Computed values

crystal, space group, system, functional, remark, result
AlSe₂Tl, No. 140, n-type carriers, r2SCAN + spin-orbit coupling, "The undoped crystal's own electrons and holes change the coefficient by 10 μV/K or more up to 10¹⁸ per cm³ at 900 K, and the second set's often at heavier doping and lower temperature too. Those values hang on the gap, and on giving electrons and holes the same relaxation time. r2SCAN usually makes a gap too narrow. HSE06 gives these bands a gap of 0.79 eV", "Seebeck coefficient (1e+18 cm⁻³ doping, 900 K) -266 uV/K; Seebeck coefficient (1e+19 cm⁻³ doping, 900 K) -308 uV/K; Seebeck coefficient (1e+20 cm⁻³ doping, 900 K) -149 uV/K"
GeInTe₃, No. 148, n-type carriers, HSE06 + spin-orbit coupling, -, "Seebeck coefficient (1e+18 cm⁻³ doping, 900 K) -586 uV/K; Seebeck coefficient (1e+19 cm⁻³ doping, 900 K) -454 uV/K; Seebeck coefficient (1e+20 cm⁻³ doping, 900 K) -263 uV/K; Seebeck coefficient (1e+21 cm⁻³ doping, 900 K) -94 uV/K"
AgO₈RhS₂, No. 12, p-type transport, HSE06 + spin-orbit coupling, -, "Seebeck coefficient (1e+18 cm⁻³ doping, 900 K) 786 uV/K; Seebeck coefficient (1e+19 cm⁻³ doping, 900 K) 588 uV/K; Seebeck coefficient (1e+20 cm⁻³ doping, 900 K) 390 uV/K; Seebeck coefficient (1e+21 cm⁻³ doping, 900 K) 192 uV/K"
Al₂Ge₂O₇, No. 15, p-type transport, r2SCAN + spin-orbit coupling, "The holes are so heavy that they may hop rather than move in bands, which the calculation assumes", "Seebeck coefficient (1e+18 cm⁻³ doping, 900 K) 846 uV/K; Seebeck coefficient (1e+19 cm⁻³ doping, 900 K) 648 uV/K; Seebeck coefficient (1e+20 cm⁻³ doping, 900 K) 449 uV/K; Seebeck coefficient (1e+21 cm⁻³ doping, 900 K) 253 uV/K"
calcium tantalum oxynitride, No. 26, p-type transport, HSE06 + spin-orbit coupling, -, "Seebeck coefficient (1e+18 cm⁻³ doping, 900 K) 738 uV/K; Seebeck coefficient (1e+19 cm⁻³ doping, 900 K) 539 uV/K; Seebeck coefficient (1e+20 cm⁻³ doping, 900 K) 341 uV/K; Seebeck coefficient (1e+21 cm⁻³ doping, 900 K) 142 uV/K"
Y2Pt2O7, Fd-3m, electrons, HSE06 + spin-orbit coupling, -, "Seebeck coefficient (1e+18 cm⁻³ doping, 900 K) -696 uV/K; Seebeck coefficient (1e+19 cm⁻³ doping, 900 K) -498 uV/K; Seebeck coefficient (1e+20 cm⁻³ doping, 900 K) -302 uV/K; Seebeck coefficient (1e+21 cm⁻³ doping, 900 K) -125 uV/K"
SiAsTe3, R-3, electrons, HSE06 + spin-orbit coupling, -, "Seebeck coefficient (1e+18 cm⁻³ doping, 900 K) -522 uV/K; Seebeck coefficient (1e+19 cm⁻³ doping, 900 K) -409 uV/K; Seebeck coefficient (1e+20 cm⁻³ doping, 900 K) -236 uV/K; Seebeck coefficient (1e+21 cm⁻³ doping, 900 K) -94 uV/K"
lithium tetrachlorogallate, No. 14, p-type transport, r2SCAN + spin-orbit coupling, "The holes are so heavy that they may hop rather than move in bands, which the calculation assumes", "Seebeck coefficient (1e+18 cm⁻³ doping, 900 K) 850 uV/K; Seebeck coefficient (1e+19 cm⁻³ doping, 900 K) 651 uV/K; Seebeck coefficient (1e+20 cm⁻³ doping, 900 K) 453 uV/K; Seebeck coefficient (1e+21 cm⁻³ doping, 900 K) 255 uV/K"